Calculated properties

According to HSE, rhombohedral Cd2HgS2Se in No. 160 (on the lattice of HgMg2S2Se) has a wavenumber of the lowest-lying optical phonon at the Brillouin zone centre (negative if imaginary) of 21.02 cm⁻¹.

At the LDA level, RbKO in F-43m shows a wavenumber of the lowest-lying optical phonon at the Brillouin zone centre (negative if imaginary) of 138.4 cm⁻¹.